With PBEsol, we obtain for Mn2Ag2AsS6(110) in C2/m (5.1 Å film) (remark: not the ground state) a surface energy of 0.61 J/m². Calculations on the (010) surface of Ba2HgO2Br2 in C2/m (6.4 Å film) with HSE06 yield a calculated band gap of 4.09 eV.